Simulation summary

PbMg2SeTe2 [Imm2] / SevenNet-l3i5 (machine-learned potential) / mean atomic volume 36.5 A^3/atom